Simulation summary

* CdPb2SeTe2 (#164), As_Te, 1 in 8: DFT (r2SCAN) (remark: doubtful: the moment doesn't fit the electron count, so bands are partly filled on this k-mesh) calculated widest gap near the Fermi level 0.277 eV, calculated gap between filled and empty levels 0.000 eV
* Au2RbCs (#225), Ba_Cs, 1 in 8: WC calculated widest gap near the Fermi level 0.407 eV, calculated gap between filled and empty levels 0.000 eV